Simulation summary

formula	functional	remark	result
hexagonal Zn (0001)/tetragonal Cu2ZnSiTe4 (110) interface	r²SCAN+rVV10 with HSE06 band edges	this method failed a lab check: a barrier's change between two metals on one substrate	n-type Schottky barrier 0.10 eV; p-type Schottky barrier 0.77 eV
HfGa3/AlSb (110) contact	r²SCAN with HSE06 band edges	this method failed its lab check	n-type Schottky barrier 1.00 eV; p-type Schottky barrier 0.57 eV
HgxZn1−xS (x = 0.375)/ZnxMg1−xS (x = 0.125) heterojunction, (001) orientation, at the in-plane lattice constant of GaAs	HSE06 + spin-orbit coupling	-	conduction band offset (second layer relative to the first layer) 1.312 eV; valence band offset (first layer relative to the second layer) 1.108 eV; calculated Eg(first layer) 1.832 eV; calculated Eg(second layer) 4.251 eV
crystalline ZrN on amorphous Al2O3	DFT-r2SCAN	a learned potential made the glass; this method failed its lab check	WF_eff 3.021 eV
orthorhombic Fe3Al2Si4 (001)/trigonal HfS2 (0001) interface	r²SCAN+rVV10 with HSE06 band edges	this method failed a lab check: a barrier's change between two metals on one substrate	n-type Schottky barrier 0.23 eV; p-type Schottky barrier 1.61 eV
P-4m2 Ga2AsP(100) [zincblende (110)] on F-43m SiGe(110)	r²SCAN+rVV10 with dielectric-dependent hybrid r²SCAN band edges	not checked against measurements	valence band offset (film relative to the substrate) -0.53 eV; conduction band offset (film relative to the substrate) 0.30 eV
rhombohedral Ga2O3 (0001) on a cubic RuAl (111) substrate, which rearranged	r²SCAN+rVV10	carriers leaked into the film; an idealized interface; this method failed its lab check	ion-relaxed inverse interfacial capacitance Ci⁻¹ -0.8 m²/F; ΔEOT in the static (relaxed-ion) limit -0.3 angstrom
largely disordered AlAu on top of a-ZrO2, interfacial oxygen 7 nm⁻²	DFT-r2SCAN	a learned potential made the glass; this method failed its lab check	WF_eff 3.828 eV